Within rMGGAC, the (110) facet of cubic Al2 Pd1 [Fm-3m] (6.2 Å thick film) (remark: doubtful) is found to have a density of states N(E) averaged over approximately EF ± 0.2 eV of 0.572 states/eV per atom.
A (110) film of TiRu2Si (about 15 Å thick, with Pb for the outermost Si) was studied in vdW-DF3-opt2, where its density of states N(E) averaged over approximately EF ± 0.2 eV equals 0.467 states/eV per atom.
The (10-10) facet of trigonal Ba1 La2 Se3 [P-3m1] (15.0 Å thick film) was studied in DFT-HSE06, where its density of states N(E) averaged over approximately EF ± 0.2 eV equals 0.450 states/eV per atom.
The (11-20) surface of PdAuCuSn2 [P3m1] (4.4 Å film) was studied in DFT-HSE06 (remark: doubtful), where its density of states N(E) averaged over approximately EF ± 0.2 eV equals 0.362 states/eV per atom.